Calculated properties

Compound  Symmetry  Case  Theory  Theoretical electronic band gap [eV]
Cs2KIrH6  Fm-3m  (110) surface, 6.2 Å film  GGA-PBEsol  1.78
Zr4Ti4Cu3Ag  I4mm  -  GGA-PBEsol  0.00
Sc4PdCu2Ga(10-10) surface  R-3m  5.3 Å film  HSE  0.00
LaRuGe3  I4mm  -  optB88-vdW  0.00
Sc3CoZn2(110) surface  P4/mmm  4.5 Å film  HSE  0.00
BaNiGe  -  (001)-oriented slab, about 8 Å thick (on the ordered crystal's own axes), with Sn for the outermost Ge  HISS  0.00
SrCaTe4(100) surface  P4/nbm  3.4 Å film  GGA-PBEsol  0.87
TaNi2Ge3  P4/mmm  -  HSE  0.00
Cs2Na2Mg3CdSb4  Cm  -  HSE  1.15
Mg4ZnSTe2Se2  P1  -  SCAN0  4.05
NiAg2Cu3Ir  Cm  -  HSE  0.00
Cs2TlCl5  I4mm  (100) surface, 7.7 Å film  SOGGA  2.71
GaAlAs2  Imm2  -  HSE  0.00
Hf3Rh4In  C2/m  -  HSE  0.00
Heusler HfPd2Sn  Fm-3m  -  HSE  0.00
Sc2Pd2Ge(100) surface  C2/c  8.5 Å film  GGA-PBEsol  0.00
InGa5N6(100) surface  C2  14.6 Å film  HSE  2.36
SnGe3S2Te2  Cm  -  evGW0@r2SCAN  0.38
CsLiCl2  P4/nmm  -  HSE  6.36
Lu4Hf3O12  P-1  -  HSE12s  6.49
Mg2Zr2Zn  -  (001)-oriented slab, about 10 Å thick (on the ordered crystal's own axes), with In for the outermost Mg  HSE  0.00
GaSnBi  -  (110)-oriented slab, about 12 Å thick  r²SCAN  0.00
In6AlGa3P4As6  Pm  -  HSE  0.82
Ti3RuZn2  -  (101)-oriented slab, about 9 Å thick ({310} on the underlying cubic axes), with Nb for the outermost Ti  HSE  0.00
FePt4(100) surface  I4/m  6.1 Å film  HSE12s  0.00
BaFe2H6  -  (10-11) film, about 9 Å thick (on the ordered crystal's own axes), with F for the outermost H  HSE  0.00
BiSb3Se4Te2  Cm  isolated sheet, 2 layers  HSE06+D3  1.16
La4Pd2Sn5  C2/m  (110) surface, 12.9 Å film  vdW-DF-C09  0.00
AlP3  -  (10-11)-oriented slab, about 10 Å thick  HISS  1.44
CdHg3ZnSe5  Imm2  -  SG4  0.00
SrLaCuSe3(010) surface  P2_1/m  8.2 Å film  HSE  2.52
Ga4S3Te3  Cm  isolated sheet, 2 layers  r2SCAN+D3(BJ)  0.00